Within AM05, WCaBa2O6 [C2/m, no. 12] is found to have a direction-averaged optical dielectric constant of 4.513 and a polarization-averaged long-wavelength refractive index of 2.124.